r2SCAN gives IrAl₄ (space group R3̄m, rhombohedral) (remark: without LO-TO splitting) a highest optical phonon frequency at Γ of 369 cm^-1.

HSE06 predicts that ordered Cd₀.₄Zn₀.₆ (space group P3̄m1, trigonal) (remark: without LO-TO splitting) has a highest optical phonon frequency at Γ of 190 cm^-1.

vdW-DF-cx gives Y2TeH4 (space group R-3m) (remark: without LO-TO splitting) a highest optical phonon frequency at Γ of 1165 cm^-1.

PET-MAD-S 1.6+D3(BJ) (machine-learned potential) predicts that ordered Cd₀.₂₅Hg₀.₂₅Zn₀.₅Se (space group Cm, monoclinic) ([100] axis strained uniaxially by -1%) (remark: without LO-TO splitting) has a highest optical phonon frequency at Γ of 213 cm^-1.

MACE-MPA-0 (machine-learned potential) predicts that Pd2NiGe4 (space group R-3m) (remark: without LO-TO splitting) has a highest optical phonon frequency at Γ of 232 cm^-1.

r2SCAN predicts that CuGa3As2Se2 (space group P-4m2) (remark: without LO-TO splitting) has a highest optical phonon frequency at Γ of 277 cm^-1.

PBEsol gives Y2O2Se (space group P-3m1) (-1% uniaxial strain along [11-20]) (remark: without LO-TO splitting) a highest optical phonon frequency at Γ of 455 cm^-1.

PBEsol gives Ba₂LaAgF₈ (space group I4/mmm, tetragonal) (remark: without LO-TO splitting) a highest optical phonon frequency at Γ of 387 cm^-1.